Calculated properties

Within LDA on r2SCAN+rVV10 geometries, the 180° domain wall on the (11$\bar{2}$0) plane in wurtzite Al$_{0.875}$La$_{0.125}$N (armchair inversion domain wall, one random 240-site supercell) (remark: not checked against measurements) is found to have a DW energy of 265 mJ/m² and a mean areal energy barrier for flat-wall motion over one step of 248 mJ/m².